First-principles data

r2SCAN predicts that a Ga atom (neighbours O at 1.83, 1.83 and 1.86 Å; H at 1.64 Å; nearest metal Zn at 3.09 Å; 1.64 Å from the defect) at an O vacancy holding two H (charge +2; as one H on metal and a hydroxyl; the missing O was bonded to 1 Ga and 2 Zn; nearest metals Ga at 2.1 Å, Zn at 2.2 Å, Zn at 2.5 Å, Zn at 3.3 Å and Ga at 3.9 Å) in low-density amorphous InGaZnO<sub>4</sub> (5.53 g/cm³) (remark: such values missed their lab check; a learned potential made the glass) has a ⁷¹Ga quadrupolar coupling constant C_Q of -12.4 MHz and an EFG tensor asymmetry of 0.40.